r²SCAN+U predicts that Cs4BiCu6SbF22 (Pm) (remark: the magnetic order is undecided) has a net moment of 0.1 μB/atom. DFT-r2SCAN predicts that ZnScO (I4/mmm) has a density of 4.76 g/cm³, an energy above competing phases of 333 meV/atom, a cohesive energy of 4.75 eV/atom and a states at Fermi level of 0.44 per eV per atom. DFT-r2SCAN gives Ga<sub>2</sub>RuO<sub>6</sub> (P-31m) a largest atomic moment of 1.13 μB, a magnetisation of 0.26 T, a size of the spin polarisation at Fermi level of 100 % and a lead of parallel spins over the best other order of 13 meV per magnetic atom. DFT-r2SCAN gives RhTi<sub>4</sub>N<sub>3</sub> (I4mm) a volume of 11 Å³/atom. DFT-HSE06 gives KBaTaReO6 (F-43m) a largest atomic moment of 1.38 μB, a magnetisation of 0.00 T and a lead of parallel spins over the best other order of -131 meV per magnetic atom. r²SCAN+rVV10 predicts that AgTiIO<sub>6</sub> (P312) has a shear modulus of 28 GPa and a Young's modulus of 76 GPa. G₀W₀@r²SCAN (with r²SCAN's spin-orbit coupling added) predicts that TlTaS<sub>3</sub> (Pnma) has a computed least direct gap by G0W0 with spin-orbit coupling of 1.15 eV and a computed excess of the least direct gap over the band gap by G0W0 with spin-orbit coupling of 0.03 eV. DFT-r2SCAN predicts that MnO2 (I4/m) has a net moment of 0.0 μB/atom. DFT-r2SCAN gives Ca4Y4Mn2Fe3Zr3O24 (Cc) a largest atomic moment of 3.85 μB, a magnetisation of 0.00 T and a lead of parallel spins over the best other order of -83 meV per magnetic atom. DFT-HSE06 predicts that CsGe (P-43n) has a computed band gap of 1.9 eV. DFT-HSE06 predicts that Cs<sub>8</sub>PtAu<sub>6</sub> (Fm-3m) has a computed band gap of 1.7 eV. DFT-HSE06 gives CaRuSiO<sub>5</sub> (C2/c) a computed least direct gap of 1.88 eV.